[RPBE on rescaled rev-vdW-DF2 geometries] single Mg_Si defect 4.4 Å beneath the Si-terminated t-MoSi2(112) surface (remark: the same calculation in rev-vdW-DF2 missed its lab check on pure metals): substitutional energy of Mg at the Si site (μ_Mg and μ_Si from the pure solids) = 1.47 eV
[ωB97X-D3(BJ)] gaseous SiCl⁺, singlet, cation of: chlorosilylidyne radical: d(Si–Cl) = 1.948 Å
[r2SCAN] tetragonal pentatungsten trisilicide (I4/mcm), off-center substitutional Cl at the W site, W at the 16k position: relaxation volume V_rel calculated with a supercell of 192 lattice sites = 6.7 Å^3, d_min(defect–W) = 2.29 Å, distance of the Cl defect atom from the centre of its site = 0.77 Å, net atomic charge of the Cl defect atom from Bader analysis = -0.73 e
[r2SCAN] InGaZnO4 in the amorphous phase, 12 non-hydroxyl O atoms (those within 4 Å of the defect) at interstitial H (charge +1; as a hydroxyl; nearest metals Ga at 2.4 Å, Ga at 2.5 Å, In at 2.5 Å, In at 2.6 Å and Zn at 3.3 Å) (remark: not checked against measurements; a learned potential made the glass; without the cell's charged background, about 0.2 eV higher per unit of positive charge): average initial-state O 1s core-level binding energy shift relative to the same atoms in the defect-free structure = 0.15 eV
[r2SCAN+rVV10] Ru(0001), with a quarter layer of O in hcp hollows (2×2), Cl atom (in Cl2Ge; bonded to Ge) of reacted GeCl4 (split into Cl2Ge (on O and Ru) and 2 × Cl (on Ru)), coverage 0.99 per nm² (remark: other products may be lower): d(Cl–Ge) = 2.14 Å, vertical offset Δz from the highest non-H atom of the pre-adsorption surface = 3.0 Å
[r2SCAN] ZnO (P63mc) with La on 2.78% of the Zn sites (1.2×10²¹ cm⁻³), periodic array of neutral dopants, at the undoped r2SCAN lattice, no spin-orbit coupling (remark: the same calculation in HSE06 missed its lab check): conductivity effective mass along c (pristine host, rigid-band model, same electron density) = 0.457 m_0, in-plane (⊥ c) electron optical mass for the rigid-band host at equal carrier concentration = 0.477 m_0
[PBE0-D3(BJ)//ωB97X-D3(BJ)] gas-phase dissociative ionization e⁻ + Ru(EtCp)Et(CO)2 → Ru(EtCp)(CO)2 + C2H5⁺ + 2 e⁻ (remark: not checked against measurements): reaction threshold energy from thermochemistry at 0 K = 10.27 eV
[HSE06 on r2SCAN geometries] amorphous In-Ga-Zn oxide (In:Ga:Zn = 3:1:1), O atom (bonded to 2 In, 1 Ga and 1 Zn; 3.31 Å from the defect) at interstitial H (charge -1; as a hydroxyl; nearest metals Zn at 2.3 Å, Zn at 2.5 Å, In at 2.5 Å, In at 2.8 Å and Ga at 3.0 Å) (remark: such values missed their lab check; a learned potential made the glass; metals trap two of the electrons, and in HSE06 such forms are almost never as stable as charge +1; includes a lasting rearrangement of the glass): nuclear quadrupole coupling constant C_Q of ¹⁷O = 2.72 MHz
[optB86b-vdW] H-MoSTe/WSe2 heterobilayer with AbA BaB stacking (top layer S-Mo-Te from the bottom up), registry given bottom first, anions in caps, strained to a shared lattice constant a (remark: not checked against measurements; sensitive to the choice of valence shells): vertical distance between the nearest atomic planes of adjacent layers = 3.096 Å
[r2SCAN] O vacancy near the interface of orthorhombic Hf0.5Zr0.5O2(100) on amorphous SiO2, 5.7 Å into the orthorhombic Hf0.5Zr0.5O2 from interface 2, at a site bonded to 2 Hf + 1 Zr, Fermi level at the VBM of orthorhombic Hf0.5Zr0.5O2, against O2 molecules (remark: one site in one model; not checked against measurements): E_f (q = 0) = 6.67 eV, E_f (q = -1) = 10.87 eV, E_f (q = -2) = 15.01 eV
[PBEsol on rescaled r2SCAN geometries] orthorhombic iridium monosilicide (Pnma), one C atom captured by the Ir monovacancy, C surrounded by 3 Si and 1 Ir, including the cost of creating the vacancy, relative to C in diamond and pure elemental Ir (remark: not checked against measurements): solution energy without ZPE correction = 3.86 eV
[B2GP-PLYP-D3(BJ)//ωB97X-D3(BJ)] gas-phase dissociative electron attachment e⁻ + AlCl(OSiMe3) → AlCl + OSiMe3⁻ (remark: not checked against measurements): reaction threshold energy from thermochemistry at 0 K = 0.84 eV
[ωB97M-V//ωB97X-D3(BJ)] the gas-phase dissociation Sc(OH)3⁻ → Sc(OH)2 + OH⁻ (remark: not checked against measurements): dissociation energy D_0 = 3.85 eV
[r2SCAN on r2SCAN+rVV10 geometries] a-SiOₓ (x = 1.75, Si40O70 model), reaction Si-O + H2O → Si-OH + H-O of one molecule with one Si-O bond, avg. over 3 typical bond sites (remark: barely checked against measurements; the glass is a bond-switching model; probably about 0.2 eV too low, to judge by coupled cluster on molecules; a higher saddle may lie on the way; at some sites a higher saddle may lie on the way): energy of the transition state with respect to the separated reactants (free molecule and glass) = 1.49 eV, activation energy Ea from the lowest-energy pre-reaction state at the bond = 1.82 eV
[r2SCAN on HSE06 geometries] 3C-SiC (F-43m), vacancy of Si next to interstitial H, 3C polytype, charge -1, spin 1, about C3v symmetry, nucleus: C with 3 Si at 1.83 Å, with the most spin, mean of 3 alike (remark: in a test radical the isotropic part was over 25% off the all-electron value): carbon-13 contact hyperfine coupling = 76.7 MHz, b(¹³C) (where A∥ = a + 2b) = 23.8 MHz
[r2SCAN+rVV10 on rev-vdW-DF2 geometries] SiO2(101) (α-cristobalite, 4.9 single Si-OH/nm²), ordered monolayer of the silanetriol C11H24O3Si (O-H* + R-Si(OH)3 → O-Si(OH)2R* + H2O, R = undec-10-enyl), packing density 2.45 molecules/nm², 1 per supercell (remark: this kind of calculation missed its lab check; such changes were mostly too negative; the silanes aren't cross-linked): change in work function after coating, taken as the vacuum-level step with band bending neglected = 0.17 eV